Within PBE, a substitutional vanadium impurity at the zirconium site in ZrPtSi in F$\bar{4}$3m, No. 216 (1 out of 8) is found to have an a of 6.096 angstrom, an avg. dopant–NN distance (4 neighbors) of 2.546 angstrom and a ΔV/V (per-atom volumes) of -1.649 %.
Within PBE+D3, a substitutional germanium impurity at the indium site in InBP$_{2}$ in P$\bar{4}$m2, No. 115 (1 out of 8) is found to have a substitutional energy of 0.52 eV.